Computed values

r2SCAN, for the best-conducting or the mean polarisation predicts that orthorhombic La4ZnTe3 in Cmmm (remark: above a zero of ε1 at 0.79 eV that is too damped to count) has an energy of the lowest plasmon for the best-conducting or the mean polarisation of 10.81 eV. r2SCAN+rVV10, for the best-conducting or the mean polarisation gives orthorhombic Ta2Si in Pnma (remark: above a zero of ε1 at 1.65 eV that is too damped to count) an energy of the lowest plasmon for the best-conducting or the mean polarisation of 21.18 eV. r2SCAN+rVV10, for the best-conducting or the mean polarisation predicts that monoclinic Hf3ZrN in Cm (remark: above a zero of ε1 at 1.86 eV that is too damped to count) has an energy of the lowest plasmon for the best-conducting or the mean polarisation of 16.41 eV. r2SCAN, for the best-conducting or the mean polarisation gives orthorhombic Y4SnTe3 in Cmmm (remark: above a zero of ε1 at 1.27 eV that is too damped to count) an energy of the lowest plasmon for the best-conducting or the mean polarisation of 15.55 eV.